Calculated properties

crystal & case & theory & remark & effective correlation energy U [eV] \\
\hline
oxygen interstitial in a-Ga2O3 & site where the 0 charge state forms a peroxide anion, each O coordinated to two Ga, at 1.95 and 2.01 Å for one O and 2.02 and 2.13 Å for the other & HSE06 (relaxed in HSE06) & a learned potential made the glass; not checked against measurements, and a related check on crystals missed; one site in one model & -1.05 \\